HSE06 run on gamma-InSe (R3m, #160), Cl_i defect finished: shortest Cl–In separation, defect charge +1 = 2.48 Å, shortest Cl–In separation, defect charge -1 = 2.80 Å